DFT results

Task: estimate the DFT-PBEsol result for the Ruddlesden-Popper phase Sr4Ti3O10 ((001) film clamped to the lattice of LaNiO3, space group Cmce) (remark: not checked against measurements; the Ruddlesden-Popper cell can't hold tilts that may lower it).
Answer: strain energy with respect to the stress-free structure 221.7 meV per formula unit, average biaxial stress (+ tensile, − compressive) -7.0 GPa and in-plane biaxial strain (tensile positive) -2.34 %

Q: What does r2SCAN+rVV10 give for perovskite-type KNbO3 ((111) film coherently strained by +2% in plane, Cm space group) (remark: not checked against measurements)?
A: The strain energy with respect to the stress-free structure is 42.5 meV per formula unit and the average biaxial stress (+ tensile, − compressive) is 5.1 GPa.

Task: estimate the DFT (LDA) result for perovskite-type KTaO3 ((110) film at -2% biaxial strain, space group Cmmm) (remark: not checked against measurements).
Answer: strain energy with respect to the stress-free structure 69.8 meV per formula unit and average biaxial stress (+ tensile, − compressive) -9.3 GPa